Computed values

Formula; Space group; Case; Functional; Result
CaNbO3; Pnma; -; r2SCAN+D3(BJ); density of electronic states g(E) within roughly 0.4 eV on either side of the Fermi level 0.352 states/eV per atom
Sc₅Si₃; #193; Zr at the Sc position (Zr_{Sc}) (8-fold site), 1 in 30; DFT (PBEsol); substitution energy E_sub 0.05 eV